With DFT (LDA), we obtain for LaLi$_3$As$_2$ (10-10) [P-3m1] (18.7 Å film) a CBM depth below vacuum of 3.9 eV.
With DFT-r2SCAN, we obtain for Zr$_2$N$_2$O (101) [I4/mmm] (7.5 Å film) a CBM depth below vacuum of 2.5 eV.
Calculations on a (010)-oriented film of Al$_5$P$_3$As$_2$ (about 8 Å thick ({110} on the underlying cubic axes)) with HISS yield a CBM depth below vacuum of 4.2 eV.
With DFT-PBEsol, we obtain for Zn$_4$BeS$_3$Te$_2$ (11-20) [R3m] (5.9 Å film) a CBM depth below vacuum of 3.9 eV.
Calculations on Zn$_3$MgS$_4$ (010) [Cm] (3.8 Å film) with SG4 yield a CBM depth below vacuum of 3.0 eV.
With DFT-r2SCAN, we obtain for the (100) surface of Cs2ZnSnTe4 [I-42m] (13.5 Å film) a CBM depth below vacuum of 3.9 eV.
Calculations on V$_{\mathrm{Hf}}^{0}$ (site 1 of 2) in a sheet of PtHf$_3$S$_8$ (36-atom cell) with vdW-DF2 yield a CBM depth below vacuum of 5.1 eV.
With DFT-HSE06, we obtain for CaRbBrI$_2$ (010) [P2$_1$/m] (4.6 Å film) a CBM depth below vacuum of 2.1 eV.